orthorhombic tungsten molybdenum sulfide WMoS4 (Amm2) | r²SCAN+rVV10 (remark: doubtful: it includes the strain energy of another functional's geometry) | ΔE_f -1.01 eV atom⁻¹